DFT results

Calculations on the (010) surface of BiMnSe3 [P21/m] (7.3 Å film) with MS1 yield a total magnetic moment per atom of 0.60 μB per atom.